First-principles data

Compound; Case; Functional; Remark; Shortest Hf–O bond [Å]; Hf-O bond length (max) [Å]; Hf(surface)-C(adsorbate) bond distance [Å]
hydroxylated monoclinic HfO₂(-111) surface (2.3 terminal OH/nm², 2.3 bridging OH/nm²); "surface Hf atom (bonded to 6 O, and to C of the adsorbate; 1.5 Å below the adsorbate-free surface's top heavy atom; one of 2 alike) beside intact adsorbed MgCp2, coverage 0.76 per nm²"; r2SCAN+rVV10; partly dissociated, with a bond stretched by over 18%; 2.03; 2.26; 2.58